Computed values

When tetragonal LaAl₁₂ (I4/mmm) is calculated with DFT-r2SCAN, the mass density is 3.34 g/cm3, the energy above the convex hull of competing phases is 22 meV atom⁻¹, the cohesive energy E_c is 3.75 eV/atom and the N(E_F) is 0.41 per eV per atom.